Simulation summary

Formula & Symmetry & Case & Functional & Remark & Result & observed \\
\hline
FLiNiO4S & P-1, triclinic & neutral antisite S on the Ni sublattice (site 1 of 2), 32 atoms/cell & RS-DDH & - & computed maximum bandgap in the neighbourhood of the Fermi energy 4.200 eV; computed HOMO-LUMO gap 4.200 eV; total spin moment ms of the cell 0.000 μ_B; largest single-site spin moment (m_max) 1.788 μ_B & - \\
Bi2S3Sb2Se3 & - & Sn atom occupying a Sb lattice site (6-fold site) in a sheet, site fraction 1/12 & DFT (LDA) & doubtful: it includes the strain energy of another functional's geometry & energy of substitution -0.07 eV & - \\
CuEuGa2Zn & I2_12_12_1, orthorhombic & - & DFT (r2SCAN) & - & computed VBM–CBM gap 0.00 eV & - \\
FeNi4Pt3 (010) surface & Immm, orthorhombic & film 9.4 angstroms in thickness & DFT (r2SCAN) & - & γ_surf 2.31 J/m² & - \\
BeS2Se2Zn3 & Cmm2, orthorhombic & - & DFT-PBEsol & - & reciprocal of the direction-averaged inverse hole effective mass 0.399 mₑ; isotropic shear modulus μ (Hill approximation) 36.39 GPa; Young's modulus (Voigt–Reuss–Hill average) 93.99 GPa; largest normal-mode wavenumber at the simulation cell's Brillouin-zone center 484.9 cm-1; BeZn3Se4–BeZn3S4 mixing energy (P-43m endmembers as reference) 10.51 meV atom⁻¹; νH 0.291 & - \\
Au2Mg3Zn4 & C2/m, monoclinic & Hg atom occupying a Zn lattice site (next to 2 Au, 6 Mg and 2 Zn), site fraction 1/16 & DFT (r2SCAN) & - & unit-cell parameter a 12.86 Å; lattice constant b 4.264 Å; unit-cell edge length c 6.206 Å; average distance from the dopant site to its 10 nearest neighbors 2.914 Å; lattice volume change on a per-atom basis 1.274 % & - \\
AlIr2TiY (100) surface & I-4m2, tetragonal & film 4.0 angstroms in thickness & SOGGA & - & γ_surf 1.89 J/m² & - \\
Ga3Zr5 (101) surface & I4/mcm, tetragonal & film 11.9 angstroms in thickness & DFT (LDA) & - & computed VBM–CBM gap 0.00 eV & bulk Ga3Zr5 (D8_8 (Mn5Si3 type), P63/mcm): band gap = 0 eV (a metal, no gap) \\
Hg4MgSSe3Te & C222_1, orthorhombic & - & DFT (r2SCAN) & - & mean atomic volume 29.2 Å³/atom & - \\
BiCd2O6Y & R3, rhombohedral & neutral interstitial O, relative to the pure elements, supercell of 30 atoms & MACE-MPA-0 (machine-learned potential) & - & formation energy 0.92 eV & - \\
PbSe2Sr (110) surface & P4/mmm, tetragonal & film 18.4 angstroms in thickness & PET-MAD-S 1.6 (machine-learned potential) & - & γ_surf 0.32 J/m² & - \\
Cu2Pd8Pt & C2/m, monoclinic & - & PBEsol+DMFT & - & largest lasting magnetic moment of any d shell in the paramagnetic regime 0.093 μ_B; largest instantaneous d-shell magnetic moment 0.714 μ_B; ratio of the quasiparticle effective mass to the band mass 1.117 & - \\